Simulation summary

Within r2SCAN+U, CrFeCuO$_{4}$ [P4$_{1}$22] is found to have a width of the fully spin-polarized energy window below the VBM of 0.33 eV and an onset of opposite-spin states above the bottom of the conduction band of 0.91 eV. C$_{28}$H$_{26}$Mn$_{2}$N$_{4}$O$_{10}$ [P-1] was studied in r2SCAN+rVV10, where its width of the fully spin-polarized energy window below the VBM equals 1.88 eV and its onset of opposite-spin states above the bottom of the conduction band equals 0.13 eV. Within r2SCAN+U, Mg2WMoO6 [P21/c] is found to have a width of the fully spin-polarized energy window below the VBM of 2.27 eV and an onset of opposite-spin states above the bottom of the conduction band of 0.36 eV. Sr3Fe3SbSi2O14 [P321] was studied in r2SCAN+U, where its width of the fully spin-polarized energy window below the VBM equals 0.19 eV and its onset of opposite-spin states above the bottom of the conduction band equals 0.16 eV. Within r2SCAN+U, VNaK$_{2}$OF$_{5}$ [I4mm] is found to have a width of the fully spin-polarized energy window below the VBM of 2.41 eV and an onset of opposite-spin states above the bottom of the conduction band of 0.78 eV. Cr$_{3}$SeI$_{4}$Cl$_{3}$ [P3m1] was studied in r2SCAN+U+rVV10, where its width of the fully spin-polarized energy window below the VBM equals 0.10 eV and its onset of opposite-spin states above the bottom of the conduction band equals 1.32 eV. LiCm$_{2}$OsO$_{6}$ [P2$_{1}$/c] was studied in r2SCAN, where its width of the fully spin-polarized energy window below the VBM equals 0.77 eV and its onset of opposite-spin states above the bottom of the conduction band equals 2.20 eV. UCs$_{3}$I$_{6}$ [P4$_{2}$/m] was studied in r2SCAN+U, where its width of the fully spin-polarized energy window below the VBM equals 1.58 eV and its onset of opposite-spin states above the bottom of the conduction band equals 0.44 eV.